Simulation summary

Crystal; Functional; Result
P-3m1 HfS2(0001) on Imm2 SrSi6N8(110); r²SCAN+rVV10; closest atomic contact across the interface 2.11 Å
Pt₂Ge(10-10) [P-62m]/PtO₂(100) [Pnnm]; r²SCAN+rVV10; "closest atomic contact across the interface 1.80 Å; potential step due to the interface dipole -1.80 eV"